Simulation summary

Formula & Case & Method & Remark & Thermochemical threshold energy at 0 K [eV] \\
\hline
gas-phase dissociative ionization e⁻ + HiPr-fmd → (CH3)2CHNCHNH + iPr⁺ + 2 e⁻ & parent molecule: N,N'-diisopropylformamidine & ωB97M-V//ωB97X-D3(BJ) & - & 10.68 \\
Hf(OH)3⁻ + Cl dissociation channel of electron attachment to an isolated HfCl(OH)3 molecule & - & ωB97M-V//ωB97X-D3(BJ) & not checked against measurements & 4.97 \\
the gas-phase dissociative electron attachment e⁻ + Ni(EtCp) → Ni⁻ + EtCp & - & CCSD(T)//ωB97X-D3(BJ) & not checked against measurements & 2.03 \\
the gas-phase dissociative electron attachment e⁻ + InOBr → InO + Br⁻ & - & r2SCAN-D4//ωB97X-D3(BJ) & not checked against measurements & -0.44 \\
gas-phase dissociative ionization e⁻ + GeMeBr → GeMe⁺ + Br + 2 e⁻ & - & CCSD(T)//ωB97X-D3(BJ) & not checked against measurements & 10.54 \\
gas-phase dissociative ionization e⁻ + MeNHNH2 → NHMe⁺ (rearranged) + NH2 + 2 e⁻ & parent molecule: methylhydrazine & ωB97M-V//ωB97X-D3(BJ) & - & 8.65 \\
the gas-phase ion-pair formation e⁻ + MnH(CO)3 → Mn(CO)3⁺ + H⁻ + e⁻ & - & B2GP-PLYP-D3(BJ)//ωB97X-D3(BJ) & not checked against measurements; a ground state's spin is unsure; spin-contaminated & 8.62 \\
gas-phase dissociative electron attachment e⁻ + Hf(OiPr) → Hf + OiPr⁻ & - & B2GP-PLYP-D3(BJ)//ωB97X-D3(BJ) & not checked against measurements; an atom's spin-orbit lowering may be too small & 3.65 \\
gas-phase ion-pair dissociation e⁻ + HfH2F2 → HfHF2⁺ + H⁻ + e⁻ & - & CCSD(T)//ωB97X-D3(BJ) & not checked against measurements & 10.39 \\
dissociative ionization of gaseous FeI(CO) into Fe(CO) + I⁺ + 2 e⁻ by electron impact & - & B2GP-PLYP-D3(BJ)//ωB97X-D3(BJ) & not checked against measurements; includes a large, rough spin-orbit shift; a ground state's spin is unsure & 14.04 \\
gas-phase dissociative ionization e⁻ + IrCp(chd) → IrCp + chd⁺ + 2 e⁻ & chd: 1,3-cyclohexadiene & r2SCAN-D4//ωB97X-D3(BJ) & not checked against measurements & 12.54 \\
gas-phase dissociative electron attachment e⁻ + TeHPh → TePh + H⁻ & - & PBE0-D3(BJ)//ωB97X-D3(BJ) & not checked against measurements & 1.96 \\
gas-phase dissociative electron attachment e⁻ + InMe(NH2) → In(NH2) + CH3⁻ & - & CCSD(T)//ωB97X-D3(BJ) & not checked against measurements & 0.68 \\
gas-phase DEA pathway from HfF4(OH2) to F plus a HfF3(OH2)⁻ ion consisting of weakly bound subunits & - & ωB97M-V//ωB97X-D3(BJ) & not checked against measurements & 6.11 \\
gas-phase ion-pair formation e⁻ + ZnMe(O2CH) → ZnMe⁺ + O2CH⁻ + e⁻ & - & CCSD(T)//ωB97X-D3(BJ) & not checked against measurements & 8.59 \\
gas-phase EI fragmentation WCl2Br + e⁻ → [WCl2]⁺ + Br + 2e⁻ & - & PBE0-D3(BJ)//ωB97X-D3(BJ) & not checked against measurements & 11.84 \\